TaMo7 in R-3m, rhombohedral by HSE06 hybrid DFT → theoretical band gap E_g 0.00 eV